At the r²SCAN+U level, SrFeTeO6 (C2, No. 5) shows a magnitude of the spin contribution to the iron magnetic moment in the presence of SOC of 3.40 μB and a net spin magnetisation including spin-orbit coupling of 4.00 μB per formula unit.

At the r2SCAN level, a Mg–N defect pair (MgB–NB) in h-boron nitride (P6_3/mmc, No. 194) shows a complex binding energy (Mg_{B}^{•} + N_{B}^{•} -> (Mg_{B}-N_{B})^{••}, energy released on pairing) of 1.30 eV, a complex binding energy (Mg_{B}^{×} + N_{B}^{•} -> (Mg_{B}-N_{B})^{•}, energy released on pairing) of 1.93 eV, a complex binding energy (Mg_{B}′ + N_{B}^{•} -> (Mg_{B}-N_{B})^{×}, energy released on pairing) of 2.01 eV and a complex binding energy (Mg_{B}′ + N_{B}^{×} -> (Mg_{B}-N_{B})′, energy released on pairing) of 0.54 eV.